Computed values

clean TiN(100), bis(ethylcyclopentadienyl)ruthenium adsorbed on a full inhibitor layer of trimethoxy(propyl)silane (bound by Si(nPr)(OMe)3 → SiC5H13O2* + CH3O*; 1.7 per nm²), 1.78 nm² of surface per supercell by rev-vdW-DF2//r2SCAN+rVV10 (remark: not checked against measurements; its electronic state is in doubt) -> molecular adsorption energy (negative if bound) -0.59 eV
the gas-phase reaction Hf(NMe2)3(OtBu) → Hf(NMe2)3 + OtBu by a collision-limit estimate on CCSD(T)//PBE0-D3(BJ) (remark: not checked against measurements) -> log10 of an upper bound on the high-pressure rate constant in s⁻¹ (200 °C) -39.4, log10 of an upper bound on the high-pressure rate constant in s⁻¹ (300 °C) -29.1, log10 of an upper bound on the high-pressure rate constant in s⁻¹ (400 °C) -21.9
Bi adatom on free-standing monolayer h-BN by r2SCAN+rVV10+SOC (remark: the conduction band edge is a weakly bound state; such values missed their lab check) -> transition level below conduction band (0/-1) 0.66 eV
interstitial-type H defect near the boundary of non-crystalline HfO₂ on non-crystalline InGaZnO₄, 5.4 Å into the amorphous InGaZnO4 from interface 2, bonded to 1 O at charge +1, bonded to 1 O at charge -1, Fermi level at the VBM of amorphous InGaZnO4, against H2 molecules by r²SCAN (remark: one site in one model; the H stays a proton, with its electrons on the stack's own atoms; not checked against measurements) -> formation energy (charge 0) 0.65 eV, formation energy (charge -1) 2.15 eV
amorphous InGaZnO4 of low density (5.24 g/cm³), Ga atom (bonded to 4 O at 1.81 to 1.95 Å), defect-free, quenched sample 6 by r²SCAN (remark: such values missed their lab check; a learned potential made the glass) -> quadrupole coupling C_Q of ⁷¹Ga 23.6 MHz, field-gradient asymmetry η 0.79
amorphous indium zinc oxide with an atomic In:Zn ratio of 1:5, Zn atom (bonded to 4 O; to 5 O without the defect; 2.54 Å from the defect) at an O vacancy (charge +2; the missing O was bonded to 4 Zn; nearest metals Zn at 1.9 Å, Zn at 2.0 Å, Zn at 2.1 Å, Zn at 2.5 Å and Zn at 2.9 Å) by r²SCAN (remark: such values missed their lab check; a learned potential made the glass) -> quadrupole coupling C_Q of ⁶⁷Zn -18.6 MHz, field-gradient asymmetry η 0.55
HNMe2 adsorbed on Si(111), with one H on each top Si atom, adsorbed as the whole molecule, 0.87 per square nanometre by r2SCAN+rVV10 -> deformation energy of the surface 0.02 eV, deformation energy of the adsorbate 0.00 eV, interaction energy of the deformed adsorbate and surface -0.29 eV, nonlocal dispersion term of the adsorption energy -0.19 eV
gas-phase silylation Ti(N(CH3)2)3Cp + SiH4 → Ti(N(CH3)2)2(SiH3)Cp + HN(CH3)2 by PBE0-D3(BJ)//ωB97X-D3(BJ) (remark: not checked against measurements) -> reaction enthalpy at 298 K 45.2 kJ/mol
AlN (aluminum nitride) (P6₃mc), B4 structure, tensile axis ∥ [21̄1̄3], uniaxial stress state by RPBE (remark: the same calculation in r2SCAN missed its lab check) -> ideal tensile strength (first peak of the true stress) 40.3 GPa
MoCl₂⁻ + Cl dissociation channel of electron attachment to an isolated MoCl₃ molecule by ωB97M-V//ωB97X-D3(BJ) (remark: not checked against measurements) -> thermochemical threshold energy at 0 K 1.58 eV
gas-phase dissociative electron attachment e⁻ + MeNHNH2 → CH3NNH2 + H⁻, parent molecule: methylhydrazine by B2GP-PLYP-D3(BJ)//ωB97X-D3(BJ) (remark: not checked against measurements) -> thermochemical threshold energy at 0 K 2.71 eV
gas-phase dissociative ionization e⁻ + InH(NMe3) → InH⁺ + NMe3 + 2 e⁻ by CCSD(T)//ωB97X-D3(BJ) (remark: not checked against measurements) -> thermochemical threshold energy at 0 K 8.59 eV